Calculated properties

Measurements on unstrained BN (cubic (zincblende), F-43m) find a band gap of 6.0 eV (indirect). We ran GW (G0W0@PBE) on zinc-blende BN (-1.2% [110] uniaxial strain) and found that its calculated E_gap is 6.00 eV.
When ZnSnSeTe (P-6m2) is calculated with r2SCAN+D3(BJ), the D_calc is 4.724 g/cc, the average nearest-neighbor distance is 2.646 Å, the a is 4.195 Å, the c-axis lattice parameter is 18.02 Å and the mean bond length between the Zn site and its 3 nearest neighbours is 2.497 Å.
We ran rev-vdW-DF2 on AlNbSb2Cl2 (P2/m) and found that its V/N is 24.7 Å³/atom.
When 4H-BaRuO3 (P63/mmc) (+3% biaxial strain in the (0001) plane) is calculated with DFT-PBEsol, the strain component in the direction normal to (0001) is -1.742 %.
We ran DFT-PBE on Co3Cd4 (C2/m) and found that its V/N is 17.1 Å³/atom.
We ran DFT-PBEsol on Fe2SbO5 (I41/amd) (remark: doubtful) and found that its DOS within ~0.4 eV of E_F is 0.461 states/eV per atom.
When Sn3TiS4Se4 (P-3m1) is calculated with DFT (LDA) (remark: doubtful: it includes the strain energy of another functional's geometry), the formation energy from the elements is -0.59 eV per atom.
When Li8ZrO6 (R-3) (at a pressure of 9 GPa) is calculated with MACE-MPA-0 (machine-learned potential), the V/N is 8.6 Å³/atom.